DFT results

1. OH-terminated α-cristobalite SiO2(101) bearing 4.9 single Si–OH groups per square nanometer, V atom (in C6H13O3V; bonded to 3 O, and to 2 O of the surface) of the adsorbed product of the step O-VO(OiPr)2* + H → O-VO(OiPr)(OCMe2)* + H2 (earlier: VO(OiPr)3 binds at O-H and loses OiPr as iPrOH), coverage 0.61 × 10¹⁴ cm⁻²: PBEsol ΔSCF on r2SCAN+rVV10 geometries (remark: its lab check passed, but had no case like this; its calibration, in a metal, may not carry over; the product may have lower forms; about the mean of a spin-split line; less sure for a transition metal in a compound) core-level V 2p3/2 binding energy (from the vacuum level of the adsorbate-free surface, calibrated to one measured line) 520.83 eV